Task: estimate the rev-vdW-DF2 result for atomic carbon adsorbed on HfN(100) exposing both Hf and N atoms (remark: the program warned about an electronic state).
Answer: shortest adsorbate-to-substrate C–N bond distance 1.41 Å and shortest adsorbate-to-substrate C–Hf bond distance 2.50 Å